Computed values

r2SCAN gives BaTiO3 (BTO) (C2221) a convex hull distance ΔE_hull of 6 meV/atom, a crystal binding energy relative to isolated atoms of 6.45 eV per atom and a theoretical density of 5.81 g/cm³. Experiment gives BaTiO3 (perovskite type) a density of 6.039 g/cm³ (X-ray cell volume).